G0W0@r²SCAN gives Cs2HgAsBr6 (Fm-3m) a narrowing of the bands at the Fermi level by G0W0 from r2SCAN of -3 %, an occupied bandwidth by G0W0 from r2SCAN of 7.37 eV and a quasiparticle weight Z at the Fermi level by G0W0 from r2SCAN of 0.684. G0W0@r²SCAN predicts that KSr3Nb4O12 (Im-3m) has a narrowing of the bands at the Fermi level by G0W0 from r2SCAN of 7 %, an occupied bandwidth by G0W0 from r2SCAN of 0.90 eV and a quasiparticle weight Z at the Fermi level by G0W0 from r2SCAN of 0.627. G0W0@r²SCAN predicts that NaO (Pm-3m) has a narrowing of the bands at the Fermi level by G0W0 from r2SCAN of 12 %, an occupied bandwidth by G0W0 from r2SCAN of 3.60 eV and a quasiparticle weight Z at the Fermi level by G0W0 from r2SCAN of 0.477. G0W0@r²SCAN predicts that CaSb3O7 (Pnma) has a narrowing of the bands at the Fermi level by G0W0 from r2SCAN of -9 %, an occupied bandwidth by G0W0 from r2SCAN of 6.97 eV and a quasiparticle weight Z at the Fermi level by G0W0 from r2SCAN of 0.528. G0W0@r²SCAN predicts that InGeTe$_2$ (R$\bar{3}$m) has a narrowing of the bands at the Fermi level by G0W0 from r2SCAN of -2 %, an occupied bandwidth by G0W0 from r2SCAN of 6.39 eV and a quasiparticle weight Z at the Fermi level by G0W0 from r2SCAN of 0.75. G0W0@r²SCAN gives Sn$_4$S$_5$ (I4/m) a narrowing of the bands at the Fermi level by G0W0 from r2SCAN of -3 %, an occupied bandwidth by G0W0 from r2SCAN of 8.53 eV and a quasiparticle weight Z at the Fermi level by G0W0 from r2SCAN of 0.715. G0W0@r²SCAN gives Tl2Sb3Te6 (C2/m) a narrowing of the bands at the Fermi level by G0W0 from r2SCAN of 0.00 %, an occupied bandwidth by G0W0 from r2SCAN of 6.23 eV and a quasiparticle weight Z at the Fermi level by G0W0 from r2SCAN of 0.715. G0W0@r²SCAN gives LiCa3Te4 (Pm-3m) a narrowing of the bands at the Fermi level by G0W0 from r2SCAN of 1 %, an occupied bandwidth by G0W0 from r2SCAN of 3.52 eV and a quasiparticle weight Z at the Fermi level by G0W0 from r2SCAN of 0.58. G0W0@r²SCAN predicts that Tl5Hg2Te5 (C2/m) has a narrowing of the bands at the Fermi level by G0W0 from r2SCAN of -6 %, an occupied bandwidth by G0W0 from r2SCAN of 6.72 eV and a quasiparticle weight Z at the Fermi level by G0W0 from r2SCAN of 0.70. G0W0@r²SCAN gives Sb$_3$SeS$_3$ (P$\bar{1}$) a narrowing of the bands at the Fermi level by G0W0 from r2SCAN of -8 %, an occupied bandwidth by G0W0 from r2SCAN of 6.29 eV and a quasiparticle weight Z at the Fermi level by G0W0 from r2SCAN of 0.66.